crystal & method & remark & heat of reaction at 298 K (ΔH) [eV] \\
\hline
the reaction MoOCl4(g) + 3 HCOOH(g) → Mo(s) + 3 CO2(g) + 4 HCl(g) + H2O(g) & CCSD(T) with measured sublimation enthalpies & - & -1.29 \\
reaction WOF4(g) + 2 HCHO(g) → W(s) + CO2(g) + CO(g) + 4 HF(g) & ωB97M-V with measured sublimation enthalpies & this method missed its lab check & 0.85 \\